{"compound": "rhombohedral ZnNi2IrO6", "space_group": "R3, #146", "method": "HSE06", "electronic part of the relative permittivity (εel)": 10.3, "index of refraction": 3.21, "optical anisotropy Δn": 0.270, "below-bandgap Fresnel reflectance": 0.275, "optical polarizability [Å³ per formula unit]": 18.4}
{"compound": "cubic Ba2ZnRhO6", "space_group": "Fm-3m, #225", "method": "HSE06", "electronic part of the relative permittivity (εel)": 7.00, "index of refraction": 2.65, "optical anisotropy Δn": 0.000, "below-bandgap Fresnel reflectance": 0.204, "optical polarizability [Å³ per formula unit]": 20.9}
{"compound": "triclinic zinc molybdate", "method": "r²SCAN", "electronic part of the relative permittivity (εel)": 3.55, "ionic permittivity": 4.97, "index of refraction": 1.88, "optical anisotropy Δn": 0.063, "below-bandgap Fresnel reflectance": 0.094, "optical polarizability [Å³ per formula unit]": 9.45}
{"compound": "ScP5", "space_group": "P21/m", "method": "HSE06", "electronic part of the relative permittivity (εel)": 12.5, "index of refraction": 3.53, "optical anisotropy Δn": 0.192, "below-bandgap Fresnel reflectance": 0.312, "optical polarizability [Å³ per formula unit]": 21.3}
{"compound": "Al2SbAs", "space_group": "P-4m2", "method": "r2SCAN and r2SCAN+rVV10", "electronic part of the relative permittivity (εel)": 9.36, "ionic permittivity": 1.70, "index of refraction": 3.06, "optical anisotropy Δn": 0.034, "below-bandgap Fresnel reflectance": 0.257, "optical polarizability [Å³ per formula unit]": 18.1}
{"compound": "Cu(OH)F", "space_group": "P21/c", "method": "HSE06", "electronic part of the relative permittivity (εel)": 2.75, "index of refraction": 1.66, "optical anisotropy Δn": 0.101, "below-bandgap Fresnel reflectance": 0.061, "optical polarizability [Å³ per formula unit]": 3.39}
{"compound": "monoclinic Na2AgF4", "space_group": "P21/c, #14", "method": "r2SCAN and HSE06", "electronic part of the relative permittivity (εel)": 2.27, "ionic permittivity": 3.16, "index of refraction": 1.51, "optical anisotropy Δn": 0.126, "below-bandgap Fresnel reflectance": 0.041, "optical polarizability [Å³ per formula unit]": 6.74}
{"compound": "tetragonal Ag5(AsO4)Se", "space_group": "P4/nmm, #129", "method": "r²SCAN", "electronic part of the relative permittivity (εel)": 6.57, "ionic permittivity": 7.47, "index of refraction": 2.56, "optical anisotropy Δn": 0.211, "below-bandgap Fresnel reflectance": 0.192, "optical polarizability [Å³ per formula unit]": 27.9}
{"compound": "rhombohedral MgIn2GeO6", "space_group": "R3, #146", "method": "HSE06", "electronic part of the relative permittivity (εel)": 3.80, "index of refraction": 1.95, "optical anisotropy Δn": 0.054, "below-bandgap Fresnel reflectance": 0.103, "optical polarizability [Å³ per formula unit]": 12.7}
{"compound": "triclinic La2As4O9", "space_group": "P-1, #2", "method": "HSE06", "electronic part of the relative permittivity (εel)": 3.54, "index of refraction": 1.88, "optical anisotropy Δn": 0.064, "below-bandgap Fresnel reflectance": 0.093, "optical polarizability [Å³ per formula unit]": 27.1}
{"compound": "Mg2NiTa2O8", "space_group": "C2/c", "method": "HSE06", "electronic part of the relative permittivity (εel)": 3.90, "index of refraction": 1.97, "optical anisotropy Δn": 0.068, "below-bandgap Fresnel reflectance": 0.107, "optical polarizability [Å³ per formula unit]": 16.7}
{"compound": "monoclinic Ag3Cr(PO4)2", "space_group": "C2/m, #12", "method": "HSE06", "electronic part of the relative permittivity (εel)": 3.71, "index of refraction": 1.93, "optical anisotropy Δn": 0.041, "below-bandgap Fresnel reflectance": 0.100, "optical polarizability [Å³ per formula unit]": 18.8}
{"compound": "orthorhombic BaGdCuSe3", "space_group": "Cmcm, #63", "method": "HSE06", "electronic part of the relative permittivity (εel)": 6.43, "index of refraction": 2.54, "optical anisotropy Δn": 0.150, "below-bandgap Fresnel reflectance": 0.189, "optical polarizability [Å³ per formula unit]": 23.8}
{"compound": "paracelsian (barium aluminosilicate)", "method": "HSE06", "electronic part of the relative permittivity (εel)": 2.46, "index of refraction": 1.57, "optical anisotropy Δn": 0.016, "below-bandgap Fresnel reflectance": 0.049, "optical polarizability [Å³ per formula unit]": 14.6, "measured": "refractive index 1.5824 (paracelsian, at 589 nm); BaAl2Si2O8 (celsian, C2/c): size of the birefringence 0.01 (at 589 nm)"}
{"compound": "monoclinic BaSeF", "space_group": "C2/m, #12", "method": "r2SCAN and r2SCAN+rVV10", "electronic part of the relative permittivity (εel)": 3.94, "ionic permittivity": 5.52, "index of refraction": 1.99, "optical anisotropy Δn": 0.149, "below-bandgap Fresnel reflectance": 0.109, "optical polarizability [Å³ per formula unit]": 8.55}
{"compound": "cubic cesium sodium lanthanum bromide", "method": "r2SCAN and r2SCAN+rVV10", "remark": "has imaginary modes", "electronic part of the relative permittivity (εel)": 2.92, "index of refraction": 1.71, "optical anisotropy Δn": 0.000, "below-bandgap Fresnel reflectance": 0.068, "optical polarizability [Å³ per formula unit]": 35.1, "highest longitudinal-optic (LO) polar mode frequency [cm⁻¹]": 221}